compound & space group & theory & density [g/cm³] & energy above competing phases [meV/atom] & cohesive energy [eV/atom] & states at Fermi level [per eV per atom] \\
\hline
trigonal Hf24In7Ga8B24 & P321 & r2SCAN & 10.66 & 65 & 6.16 & 0.24 \\